Calculations on a surface Ru atom (bonded to H, 6 Al and 4 Ru, and to 2 B of the adsorbate; 0.2 Å above the adsorbate-free surface's top heavy atom) beside reacted B2H6 (split into B2H4 (on Ru) and 2 × H (on Ru)) on bare RuAl(110) (coverage 1.00 per nm²) with RPBE ΔSCF on r2SCAN+rVV10 geometries (remark: its lab check passed, but had no case like this; other products may be lower) yield a binding energy offset of the ruthenium 3d5/2 photoemission peak from the substrate's own peak of 0.60 eV.